r2SCAN+rVV10 run on V2O5 (space group C2), (100) surface (remark: on (100), next to O) finished: final-state energy E_FS for CH4 dissociation onto adjacent sites, with this calculation's XC functional = 0.27 eV